formula & symmetry & functional & result \\
\hline
Ba3Sr3B2P2O6 & P-6m2 & r²SCAN & highest zone-centre vibration of the computed cell 1233 cm⁻¹; energy of mixing from Sr3BPO3 and Ba3BPO3 in the P63/mmc structure 18.77 meV/atom \\
Cd3PbSn2S6 & Pm & r²SCAN & highest zone-centre vibration of the computed cell 282.7 cm⁻¹ \\
NiGe2 & Fm-3m & HSE06 & highest zone-centre vibration of the computed cell 239.7 cm⁻¹ \\
AlB2As2Sb & P3m1 & PBEsol & highest zone-centre vibration of the computed cell 623.7 cm⁻¹ \\
CuHg2AlSe4 & I-42m & PBEsol+D3(BJ) & highest zone-centre vibration of the computed cell 354.5 cm⁻¹ \\
Rb2NbSeBr5 & I4mm & r2SCAN+D3(BJ)-ATM & highest zone-centre vibration of the computed cell 345.1 cm⁻¹ \\
Hg2SnGeAsP3 & P1 & r²SCAN & highest zone-centre vibration of the computed cell 355.2 cm⁻¹; energy of mixing from Hg2SnGeP4 and Hg2SnGeAs4 in the I-4 structure 2.711 meV/atom \\
B6As & R-3m & r²SCAN & highest zone-centre vibration of the computed cell 1024 cm⁻¹ \\